First-principles data

## SiO2/Si(001) (biaxial strain: 1.5%, compressive), Si atom (bonded to 1 H at 1.47 Å, 1 O at 1.65 Å and 2 Si at 2.28 to 2.31 Å; bonded to the added O; 1.2 Å into the Si from the interface) at interstitial O (charge 0; 0.1 Å into the Si from the interface) in a stack
PBEsol ΔSCF on HSE06 geometries results
remark: atoms' shifts narrowly missed their lab check; one small model of the interface; the frozen core made Si's shifts 12% too large in test molecules
Si 2p core-level shift (CLS) referenced to the same atom in the defect-free cell: 0.80 eV
ΔE_B^initial(Si 2p) vs. the same atom without the defect: 0.62 eV
ΔE_B^final(Si 2p), screening term only, vs. the same atom without the defect: 0.18 eV

## beta-Si3N4, Hf–vacancy defect pair (Hf_Si–V_N), charge -1, on the N site with 3 Si at 1.73 Å, atom: Si with 3 N at 1.78 to 1.81 Å, 1.7 Å from the defect
r2SCAN ΔSCF results
remark: such values missed their lab check; the frozen core may make Si's shifts 10 to 20% too large
ΔBE(Si 2p) vs. defect-free bulk: -2.03 eV
initial-state contribution to the Si 2p core-level shift relative to the perfect crystal: -1.63 eV
core-hole screening component of the silicon 2p XPS chemical shift vs. the defect-free crystal: -0.40 eV

## SiO2 on 4H-SiC(11-20), Si atom (bonded to 3 O at 1.62 to 1.64 Å and 1 Si at 2.52 Å; 1.4 Å from the defect's centre; 3.1 Å into the amorphous SiO2 from the interface) at an O vacancy (charge 0; 2.2 Å into the amorphous SiO2 from the interface) in a stack
r2SCAN ΔSCF on HSE06 geometries results
remark: atoms' shifts narrowly missed their lab check; one small model of the interface; the frozen core made Si's shifts 12% too large in test molecules
Si 2p core-level shift (CLS) referenced to the same atom in the defect-free cell: -0.67 eV

## SiO2 on the polar faces of GaN, added Si atom (bonded to 3 N at 1.85 to 1.93 Å; 0.6 Å into the GaN from the interface at the Ga face (0001) of GaN) at a Ga dangling bond (backed by three N) with Si in place of the Ga (charge 0; 0.6 Å into the GaN from the interface at the Ga face (0001) of GaN) in a stack
PBEsol ΔSCF on HSE06 geometries results
remark: atoms' shifts narrowly missed their lab check; one small model of the interface; the frozen core made Si's shifts 12% too large in test molecules; includes this model's interface dipole
ΔBE(Si 2p) vs. the interior mean of defect-free amorphous SiO2: -2.43 eV
initial-state (IS) core-level shift ΔE_IS of Si 2p, with the mean binding energy inside the defect-free amorphous SiO2 taken as zero: -0.83 eV
final-state contribution to the Si 2p core-level shift relative to the mean line inside defect-free amorphous SiO2: -1.60 eV

## Si3N4 on the polar faces of Al0.25Ga0.75N, Si atom (bonded to 4 N at 1.66 to 1.86 Å; 3.1 Å from the defect's centre; 3.2 Å into the amorphous Si3N4 from the interface at the metal face (0001) of Al0.25Ga0.75N) at an N vacancy (charge +3; 5.3 Å into the amorphous Si3N4 from the interface at the N face (000-1) of Al0.25Ga0.75N) in a stack
HSE06 ΔSCF results
remark: atoms' shifts narrowly missed their lab check; one small model of the interface; includes a wider rearrangement of the stack; atoms move off their sites; the frozen core made Si's shifts 12% too large in test molecules
ΔBE(Si 2p) vs. the interior mean of defect-free amorphous Si3N4: 1.53 eV

## HfO2/SiO2/Si0.75Ge0.25(001) (channel strained to Si), Si atom (bonded to 2 O at 1.59 to 1.62 Å, 1 Ge at 2.37 Å and 1 Si at 2.37 Å; bonded to the added O; 0.4 Å into the Si0.75Ge0.25 from the Si0.75Ge0.25/SiO2 interface at the channel's upper face) at a Si dangling bond (backed by one Ge, one O and one Si) with added O (charge -1; 0.3 Å into the amorphous SiO2 from the Si0.75Ge0.25/SiO2 interface at the channel's upper face) in a stack
PBEsol ΔSCF on HSE06 geometries results
remark: atoms' shifts narrowly missed their lab check; one small model of the interface; the alloy is an ordered stand-in; the frozen core made Si's shifts 12% too large in test molecules
Si 2p core-level shift (CLS) from the mean binding energy inside the Si0.75Ge0.25 in the absence of the defect: 1.06 eV
Si 2p core-level shift in the initial-state approximation, relative to the average for atoms inside the Si0.75Ge0.25 in the absence of the defect: 0.34 eV
final-state contribution to the Si 2p binding-energy shift relative to the mean line inside defect-free Si0.75Ge0.25: 0.72 eV

## 4H-SiC, Cl–P defect pair (Cl_C–P_Si), 4H polytype, charge 0, on the C site with 4 Si at 1.88 to 1.90 Å and the Si site with 4 C at 1.89 to 1.90 Å, atom: Si with 3 C at 1.85 Å and 3 Si at 2.48 to 2.50 Å, 2.6 Å from the defect
r2SCAN ΔSCF results
remark: such values missed their lab check; the frozen core may make Si's shifts 10 to 20% too large
ΔE_B(Si 2p) relative to the same site in the perfect lattice: -1.13 eV
ΔE_B(Si 2p) relative to the perfect-crystal Si site average: -1.15 eV
initial-state Si 2p binding-energy shift with respect to the corresponding site in the pristine crystal: -0.63 eV
core-hole screening component of the silicon 2p XPS chemical shift vs. the same crystallographic site in the defect-free crystal: -0.50 eV

## Hf0.5Zr0.5O2 (orthorhombic, (100) orientation) on SiO2 (amorphous), Si atom (bonded to 3 O at 1.63 to 1.65 Å and 1 Si at 2.39 Å; 1.4 Å from the defect's centre; 4.1 Å into the amorphous SiO2 from the interface) at an O vacancy (charge 0; 3.0 Å into the amorphous SiO2 from the interface) in a stack
PBEsol ΔSCF on HSE06 geometries results
remark: atoms' shifts narrowly missed their lab check; one small model of the interface; the alloy is an ordered stand-in; the frozen core made Si's shifts 12% too large in test molecules
ΔBE(Si 2p) vs. the interior mean of defect-free amorphous SiO2: -0.70 eV
initial-state (IS) core-level shift ΔE_IS of Si 2p, with the mean binding energy inside the defect-free amorphous SiO2 taken as zero: -0.13 eV
final-state contribution to the Si 2p core-level shift relative to the mean line inside defect-free amorphous SiO2: -0.57 eV